RbZnP (P63/mmc) by PBEsol on HSE06 bands + spin-orbit coupling => directionally averaged electron mobility at 300 K 319.8 cm² V⁻¹ s⁻¹, μe in the basal plane at 300 K 361.9 cm² V⁻¹ s⁻¹, mobility of electrons parallel to the c axis at T = 300 K 235.5 cm² V⁻¹ s⁻¹, isotropically averaged hole mobility (T = 300 K) 47.88 cm² V⁻¹ s⁻¹, hole mobility in the ab plane at 300 K 69.58 cm² V⁻¹ s⁻¹, c-axis hole mobility at 300 K 4.475 cm² V⁻¹ s⁻¹
infinite-layer SrCuO2 (P4/mmm), +2.4% uniaxial strain along [110] by r2SCAN => V/N 13.3 Å3/atom
monoclinic Al2S3 (C2/m) by PET-MAD-S 1.6+D3(BJ) (machine-learned potential) => V/N 18.6 Å3/atom
rhombohedral Cd2Ni3Si (R-3m) by SevenNet-0 (machine-learned potential) => minimum optical phonon frequency ω_min at the Γ point (imaginary modes negative) 89.96 cm⁻¹